{"formula": "amorphous SiO2 with 4.1 OH groups/nm²", "case": "Sn atom (in C2H6NSn; bonded to N, and to 3 O of the surface) of the adsorbed product of the step O-H* + (O)2Sn(NMe2)2* → (O)3Sn(NMe2)* + HNMe2 (earlier: Sn(NMe2)4 binds at O-H and loses NMe2 as HNMe2, then the grafted group loses NMe2 as HNMe2 to another O-H), coverage 0.69 per nm²", "xc": "r²SCAN ΔSCF on r²SCAN+rVV10 geometries", "remark": "its lab check passed, but had no case like this; one small patch, and a learned potential made the glass; the surface is metastable, as it has a lower form; its calibration, in a metal, may not carry over; the product may have lower forms", "core-level Sn 3d5/2 binding energy (from the vacuum level of the adsorbate-free surface, calibrated to one measured line) [eV]": 493.40}